With ωB97X-D3(BJ), we obtain for the transition structure for forming PtF₅ and CH₃F from PtF₆ and CH₃ by gas-phase abstraction (doublet path) (remark: spin-contaminated) a r_Pt–F (breaking bond) of 1.85 angstrom, a Mayer bond index of the breaking Pt···F bond of 0.89, a length of the forming C–F bond of 4.70 angstrom and a BO_Mayer(C–F) of the forming bond of 0.00.
Calculations on the post-reaction complex of the abstraction PtF₆ + SiH₃ → PtF₅ + SiH₃F in the gas phase (doublet) with ωB97X-D3(BJ) yield a r_Pt–F (bond cleaved in the reaction) of 2.10 angstrom, a bond order (Mayer) of the Pt–F bond broken on going from reactants to products of 0.28, a Si-F bond distance (bond that forms during the reaction) of 1.69 angstrom and a silicon-fluorine bond order from Mayer analysis for the bond that the reaction forms of 0.76.
Calculations on gaseous PtF4⁺ (quartet, cation of: platinum tetrafluoride) with ωB97X-D3(BJ) yield a Pt–F interatomic distance (central atom to ligand) of 1.798 angstrom, a smallest F–Pt–F valence angle of 90 ° and a max. bond angle F-Pt-F of 180 °.
Calculations on gas-phase abstraction from PtF₆ by CH₃ to form PtF₅ and CH₃F with ωB97X-D3(BJ) yield a length of the first reactant's platinum–fluorine bond undergoing reaction of 1.82 angstrom, a BO_Mayer(Pt–F) of the reacting bond in reactant 1 of 0.93 and a Hirshfeld stockholder charge of the first reactant's platinum atom of 1.05 e.